Simulation summary

Crystal, System, Theory, Remark, Result
H-terminated Ge(100)-(2×1) (one H per dimer atom), "etch step (*Ge)2(*GeH)GeF + H2O(g) → (*Ge)(*GeH)GeF(OH) + *GeH (H2O breaking the Ge-Ge back bond), computational cell spanning 1.28 nm² in the surface plane", RPBE//r2SCAN+rVV10, not checked against measurements, pre-reaction adsorption energy (negative = favorable) -0.06 eV; E(product) − E(separated reactants) 0.78 eV
HfF₄ (100), "ligand transfer F* + SiCl2(CH3)2 → Cl* + SiFCl(CH3)2, which hands Cl to a top Hf atom (originally bonded to 6 F), simulation cell with a 1.52 nm² cross-section parallel to the surface", RPBE//r2SCAN+rVV10, not checked against measurements, "pre-reaction adsorption energy, negative for a bound state 0.36 eV; E_rxn, isolated reactants to isolated products -0.05 eV; reaction energy to the adsorbed products, referenced to the separated reactants, excluding desorption 0.35 eV; desorption energy of the product molecule -0.41 eV"
clean (110) face of InAs, "reaction Al(CH3)3(g) → Al(CH3)2* + CH3* (dissociative adsorption; Al(CH3)2 goes to the As atom and CH3 to the In atom) at two bonded surface atoms (bare In and bare As), cell cross-section 1.57 nm² parallel to the surface", rev-vdW-DF2//r2SCAN+rVV10, not checked against measurements, "adsorption energy prior to reaction, negative for binding -0.99 eV; energy of the product relative to the separated reactants -0.80 eV"
"dimerized silicon (100)-(2×1) whose dimers each carry one hydrogen atom and one NH₂ group, the latter always on the same side of the row", "reaction N-H* + AlMe2(OiPr) → N-AlMe(OiPr)* + CH4 (first ligand exchange), calculated in a cell of 1.18 square nanometers", RPBE//r2SCAN+rVV10, not checked against measurements, "adsorption energy prior to reaction (negative values indicate binding) -0.34 eV; E(separated products) − E(separated reactants) -0.73 eV; final-state energy with the by-product desorbed, referenced to the isolated reactants (best site found) -1.33 eV; ΔE_rxn from separated reactants to products still adsorbed on the surface -0.60 eV; desorption energy of the gaseous byproduct -0.13 eV"
SiO₂(101) surface in the α-cristobalite phase with a silanol number of 4.9 OH/nm² (single silanols), "etch step (*O)3SiH + H2O(g) → (*O)3Si(OH) + H2(g) (H2O replacing H), computational cell spanning 1.63 nm² in the surface plane", rev-vdW-DF2//r2SCAN+rVV10, not checked against measurements, pre-reaction adsorption energy (negative = favorable) -0.67 eV; E(separated products) − E(separated reactants) -1.08 eV; E(adsorbed products) − E(separated reactants) -1.15 eV; desorption energy E_des of the volatile product 0.07 eV
bare monoclinic WO3(001), "ligand transfer O* + SOCl2 → O-SOCl* + Cl*, which hands Cl to a top W atom (originally bonded to 5 O), 1.08 nm² cell", RPBE//r2SCAN+rVV10, not checked against measurements, "pre-reaction adsorption energy, negative for a bound state 0.29 eV; lowest reaction energy found among the sites, separated reactants to product 1.00 eV"
a-Ta₂O₅ with 4.7 OH/nm², "reaction O-H* + Ti(NMe2)4 → O-Ti(NMe2)3* + HNMe2 (first ligand exchange), cell cross-section 1.27 nm² parallel to the surface", ωB97M-V//r2SCAN+rVV10, not checked against measurements; one patch of a glass that a learned potential made, "adsorption energy prior to reaction, negative for binding -1.45 eV; energy of reaction between isolated reactants and isolated products -1.79 eV; best-site reaction energy including product desorption, from separated reactants to separated products (best of the sites found) -1.90 eV; reaction energy to the adsorbed product state, referenced to the separated reactants, before desorption -2.22 eV; desorption energy E_des (gaseous product) 0.43 eV"
β-Si₃N₄(0001) with 6.0 surface NH₂ and 6.0 surface NH species per square nanometre, "reaction N-H* + SiH2Cl2 → N-SiH2Cl* + HCl (first ligand exchange), cell cross-section 1.50 nm² parallel to the surface", ωB97M-V//r2SCAN+rVV10 with a CCSD(T) cluster correction, not checked against measurements, "adsorption energy prior to reaction, negative for binding -0.49 eV; energy of reaction between isolated reactants and isolated products -0.04 eV; reaction energy to the adsorbed product state, referenced to the separated reactants, before desorption -0.60 eV; desorption energy E_des (gaseous product) 0.56 eV"
clean GaAs(110) surface, "etch step HCl(g) → Cl (on 1 Ga) + H (on 1 As) (HCl splitting its H-Cl bond, starting over Ga and As), computational cell spanning 1.35 nm² in the surface plane", RPBE//r2SCAN+rVV10, not checked against measurements, pre-reaction adsorption energy (negative = favorable) 0.10 eV; E(product) − E(separated reactants) -0.73 eV
anatase TiO₂(101) without adsorbates, "etch step CH3Cl(g) → CH3 (on 1 O) + Cl (on 1 Ti) (CH3Cl breaking its C-Cl bond), simulation cell with a 1.16 nm² cross-section parallel to the surface", ωB97M-V//r2SCAN+rVV10, not checked against measurements, "pre-reaction adsorption energy, negative for a bound state -0.61 eV; E(product) − E(separated reactants) -0.77 eV"
otherwise H-saturated Si(001)(2×1), "reaction SiH2Cl2(g) → SiH2Cl* + Cl* (dissociative adsorption) at the two atoms of one dimer (bare Ge and bare Ge), cell cross-section 2.36 nm² parallel to the surface", rev-vdW-DF2//r2SCAN+rVV10, not checked against measurements, "adsorption energy prior to reaction, negative for binding -0.39 eV; energy of the product relative to the separated reactants -1.44 eV"
F-terminated α-Al₂O₃(0001) (10.2 F/nm²), "ligand transfer F* + Si(CH3)4 → CH3* + SiF(CH3)3, which hands CH3 to a top Al atom (originally bonded to 2 O and 2 F), simulation cell with a 1.37 nm² cross-section parallel to the surface", RPBE//r2SCAN+rVV10, not checked against measurements; the starting site has a lower form, "pre-reaction adsorption energy, negative for a bound state 0.40 eV; E_rxn, isolated reactants to isolated products 0.09 eV; reaction energy to the adsorbed products, referenced to the separated reactants, excluding desorption 0.51 eV; desorption energy of the product molecule -0.42 eV"
bare wurtzite ZnO(10-10), "reaction Hf(NMe2)4 → Hf(NMe2)3* + NMe2* (dissociative adsorption), 1.34 nm² cell", r2SCAN+rVV10, not checked against measurements, "adsorption energy prior to reaction, negative for binding -4.00 eV; energy of the product relative to the separated reactants -3.89 eV"
clean Al(111) surface, "etch step CCl4(g) → CCl3 (near the surface, with no covalent bond to it) + Cl (on 1 Al) (CCl4 breaking its C-Cl bond), simulation cell with a 1.10 nm² cross-section parallel to the surface", RPBE//r2SCAN+rVV10, not checked against measurements, "pre-reaction adsorption energy, negative for a bound state 0.17 eV"
a-InGaZnO₄ with 6.9 OH/nm², "etch step *Ga + *OH + HI(g) → *Ga-I + H2O(g) (HI turning OH into H2O, with its I going to Ga), simulation cell with a 1.16 nm² cross-section parallel to the surface", ωB97M-V//r2SCAN+rVV10, "not checked against measurements; one patch of a glass that a learned potential made; the surface is metastable, as it has a lower form", "pre-reaction adsorption energy, negative for a bound state -0.44 eV; E_rxn, isolated reactants to isolated products -1.01 eV; reaction energy to the adsorbed products, referenced to the separated reactants, excluding desorption -1.66 eV; desorption energy of the product molecule 0.65 eV"
H-covered 2×2 In₀.₅Ga₀.₅P(001) surface, "reaction In(CH3)3(g) + H* → In(CH3)2* + CH4(g) (exchange with a surface group; the molecule's C atom bonds to the surface group's H atom, and the rest of the molecule stays on the surface) at a surface P atom, one hydrogen atom per dimer, 1.28 nm² surface cell", r2SCAN+rVV10, not checked against measurements; one random arrangement of the alloy, "adsorption energy prior to reaction, negative for binding -1.04 eV; energy of reaction between isolated reactants and isolated products -1.29 eV; reaction energy to the adsorbed product state, referenced to the separated reactants, before desorption -1.54 eV; desorption energy E_des (gaseous product) 0.25 eV"